DFT results

The point defect B<sub>C</sub> (6-fold site) in CsC (Pnma) (substituted fraction x = 1/16) was studied in r2SCANh (remark: doubtful: the cell isn't fully relaxed), where its calculated widest gap near the Fermi level equals 2.055 eV, its calculated gap between filled and empty levels equals 2.055 eV, its net spin moment of the cell equals 1 μB and its largest spin moment on one atom equals 0.171 μB.

Within DFT-LDA, the (110) surface plane of GaZn<sub>2</sub>Ca<sub>3</sub> (P4/mmm) (film thickness 5.1 Å) is found to have a work function of 2.03 eV.